Computed values

| compound | symmetry | case | functional | remark | W_sep(with Sc) − W_sep(pure) per Sc atom for rigid cleavage [eV] | maximum traction under rigid separation (estimated at the r2SCAN peak-traction opening) [GPa] | relative change in cohesive strength vs. the pure crystal (estimated at the r2SCAN peak-stress separation) [%] |
|---|---|---|---|---|---|---|---|
| Al₂O₃ | #167 | (01-12) cleavage through a layer of substitutional Sc on Al sites, corundum-type structure, 2.05 Sc per nm² or 1 per 2 primitive cells of the plane, neutral cell, cut between atomic planes 1.35 Å apart, with O outermost on both sides | PBEsol on rescaled r2SCAN geometries | not checked against measurements | -0.78 | 37.9 | -5.6 |